Simulation summary

rev-vdW-DF2 run on Ga8ZrGe3Br32 (#12) finished: net magnetic moment = 0.00 μB per atom
HSE06 (on a learned potential's structures, which DFT didn't relax again where its forces were small, with any size correction from that potential's own relaxations, and in HSE06's lattice) run on Ba2Ga6O11 (Pnnm) finished: migration barrier for interstitial Cu along the easiest path, by HSE06 = 1.637 eV
r²SCAN run on Co2TiGe (Fm-3m), (110) surface finished: adsorption energy of H by r2SCAN = -0.97 eV, adsorption energy of O by r2SCAN = -1.96 eV, adsorption energy of H less that of O by r2SCAN = 1.00 eV
r²SCAN run on Li3Pb (#225) finished: density = 5.12 g/cm³, energy above competing phases = 1 meV/atom, cohesive energy = 2.27 eV/atom, states at Fermi level = 0.31 per eV per atom [observed: density = 5.06 g/cm³ (β-Li3Bi type, X-ray density, X-ray diffraction)]
r²SCAN run on Ti3Ge(110) surface (#86) finished: surface energy = 1.80 J/m²
r2SCAN+rVV10 run on BaBi2S4 (P-6), (21-30) surface (remark: perhaps lowered by a distortion) finished: surface energy = 0.81 J/m²
r²SCAN run on hexagonal BiPO4 (#152) finished: depth of the self-trapped hole's level = 2.36 eV, hole self-trapping energy = 0.84 eV
r²SCAN run on Ca4Zr3V8WO32 (#8) finished: calculated band gap = 0.64 eV